At the PET-MAD-S 1.6 (machine-learned potential) level, monoclinic TiGeSi(010) (P2_1/c) (4.9 Å film) shows a surface energy of 1.77 J m-2.

According to rev-vdW-DF2, monoclinic Pb3Se2Te(010) (C2/c) (19.8 Å film) (remark: doubtful: it includes the strain energy of another functional's geometry) has a surface energy of 0.49 J m-2.

According to DFT-PBE, monoclinic GaInN2(010) (Cm) (5.1 Å film) has a VBM depth below vacuum of 5.31 eV.

At the DFT-PBEsol level, tetragonal NbTiO4(100) (I-4m2) (5.9 Å film) shows an electron work function of 3.95 eV.

According to revTPSS, cubic CdSr (Pm-3m) has a D(E) averaged from about 0.4 eV below to about 0.4 eV above EF of 0.732 states/eV per atom.

According to DFT-PBE, Pb substituting for Al in AgCuNiAl (F-43m) (1 in 8) has a lattice parameter along the a axis of 6.073 Å, a mean distance between the dopant and its 8 nearest neighbours of 2.751 Å and a relative variation of the volume per atom of 2.897 %.

According to DFT (LDA), monoclinic Ge3Sb2Se3Te3 (Cm) has a hole effective mass (harmonic mean over directions) of 0.269 mₑ.

According to DFT-PBEsol, cubic Rb3KH4 (Pm-3m) has a direction-averaged optical dielectric constant of 2.933, a directionally averaged long-wavelength refractive index of 1.712 and a refractive index difference ne − no of 0.000.

According to DFT-PBE, rhombohedral GaIn3O6 (R3) has a lattice parameter along the a axis of 5.455 Å and a unit cell dimension c of 14.45 Å.

According to DFT (LDA), orthorhombic AlSc2N3(001) (Cmcm) (4.3 Å film) has a surface energy of 1.33 J m-2.

At the RPBE level, rhombohedral aluminium oxide(11-20) (R-3) (7.2 Å film) (remark: doubtful: it includes the strain energy of another functional's geometry) shows a surface energy of 1.40 J m-2. In the lab, Al2O3 (phase not stated) shows a mean surface energy of 0.905 J/m² (face).

At the PW91 level, monoclinic ZnHgBeTe3(010) (Cm) (4.3 Å film) (remark: doubtful: it includes the strain energy of another functional's geometry) shows a surface energy of 0.16 J m-2.

At the DFT-PBE level, orthorhombic SnRh2 (Pnma) shows a D(E) averaged from about 0.4 eV below to about 0.4 eV above EF of 0.734 states/eV per atom.

At the PBE+D3(BJ) level, trigonal GeSSe (P3m1) shows a volume of 20.7 Å3/atom.

At the SevenNet-l3i5 (machine-learned potential) level, Si at the As position (site 2 of 3) in tetragonal AlGa2In3As6 (P-4m2) (1 in 12) shows a substitution energy E_sub of 1.05 eV.

According to DFT (r2SCAN), rhombohedral Ga3In2As4Sb(11-20) (R3m) (8.4 Å film) has a VBM depth below vacuum of 5.09 eV.

According to DFT (r2SCAN), C at the N position in hexagonal yttrium mononitride (P6_3/mmc) (1 in 24) (remark: doubtful) has a largest local magnetic moment (spin contribution) of 0.542 μ_B.

At the PET-MAD-S 1.6 (machine-learned potential) level, a neutral Al vacancy (site 3 of 5) in GaAl5P3Sb3 (P1) (24-atom cell, from the pure elements) shows a defect formation enthalpy ΔHf of 2.27 eV.

According to DFT-PBE, a neutral vacancy on the Li sublattice in rhombohedral Ta2LiNaO6 (R3) (40-atom cell, from the pure elements) has a defect formation enthalpy ΔHf of 4.66 eV.

At the HSE06@PBE level, a sheet of WMoO6 (Pm) (1 layer) shows a calculated band gap Eg of 2.75 eV.

At the DFT-PBEsol level, trigonal Ni2Pt2GeSi(11-20) (P3m1) (3.9 Å film) shows a ⟨dNN⟩ of 2.325 Å, a vertical distance between the film's topmost and bottommost nuclei of 2.352 Å and a smallest interatomic separation of 2.268 Å.

At the DFT (r2SCAN) level, monoclinic Al3GaSc2N6 (C2/m) shows a hole effective mass (harmonic mean over directions) of 0.521 mₑ.

According to PET-MAD-S 1.6 (machine-learned potential), tetragonal LaSbTe (P4/nmm) has an enthalpy of formation of -1.50 eV per atom.

At the WC level, Ga at the Si position in C40 tungsten disilicide (1 in 18) shows a calculated energy separation between the highest filled and lowest empty states of 0.000 eV.